Calculated properties

ordered In0.5Ga0.25Al0.25Sb (#25) by RPBE => volume 34.1 Å³ per atom